Computed values

Task: estimate the HSE06 result for the point defect Cr_C in diamond (C) (charge 0, spin 1, about Td symmetry, nucleus: C with 4 C at 1.54 to 1.55 Å, 4.38 Å from the atom with the most spin, mean of 12 alike).
Answer: smallest-magnitude principal component of the carbon-13 HFC tensor 0.03 MHz, intermediate-magnitude principal value of the ¹³C hyperfine tensor 0.06 MHz, largest-magnitude principal component of the carbon-13 HFC tensor 0.71 MHz and core contribution to A_iso(¹³C) -0.01 MHz

Task: estimate the HSE06 ΔSCF on r²SCAN+rVV10 geometries result for an O atom (bonded to H and O; donating an H bond to F) of intact adsorbed H2O2 on a-Al₂O₃ (7.2 F/nm²) (adsorbed at a surface density of 0.90 × 10¹⁴ per cm²) (remark: its lab check passed, but had no case like this; one small patch, and a learned potential made the glass; the surface is metastable, as it has a lower form; a bond of the surface opens; less sure, as electrons probably drifted into a level that the hole pulls down).
Answer: O 1s core-level binding energy (CLBE, from the surface's pre-adsorption vacuum level, aligned to one measured peak) 541.32 eV and XPS chemical shift of O 1s from the substrate component 3.61 eV

Task: estimate the r²SCAN result for near-interfacial O_i defect in an a-HfO₂/a-Al₂O₃ stack (interface 1, 3.1 Å into a-HfO₂, bonds to 2 Hf + 1 O (q = +2) and to 3 Hf (q = -2), Fermi energy at the top of the a-HfO₂ valence band, relative to O₂ molecules) (remark: one site in one model; not checked against measurements).
Answer: E_form(q = +1) 0.71 eV

Q: What does r²SCAN-D4//ωB97X-D3(BJ) give for the gas-phase dissociative electron attachment e⁻ + BMe3(OMe2) → BMe2(OMe2) + CH3⁻ (remark: not checked against measurements)?
A: The thermochemical threshold Eth(0 K) is 3.96 eV.